First-principles data

HSE06@PBE predicts that PbCd2SeTe2 (space group Cm) has a computed band gap of 1.33 eV.
HSE06@PBE gives WMoO6 (space group P2_1) (+1.5% uniaxial strain along [100]) (remark: doubtful: the cells may differ in a second way, such as a distortion that only some of them made, so their differences needn't come from the stated change) a computed band gap of 3.03 eV.
HSE06 predicts that Sn3Ge3As8 (space group R-3m) has a computed band gap of 0.00 eV.
GGA-PBE gives Ga5PAs2Sb2 (space group Cm) a computed band gap of 0.00 eV.
Experimentally, unstrained TiSi (Pnma) has a band gap of 0 eV (metallic, no gap). LDA predicts that TiSi (space group Cmmm) (+3.38% shear strain between [010] and [001]) has a computed band gap of 0.00 eV.
PBEsol+D3(BJ) predicts that NaLiSO (space group P3m1) (at 20 GPa) has a computed band gap of 0.00 eV.
HSE06@PBE predicts that Ge3N4 (space group I-43d) has a computed band gap of 2.84 eV.
r²SCAN gives CoNi4Si10 (space group I4/m) (at 2.5 GPa) a computed band gap of 0.00 eV.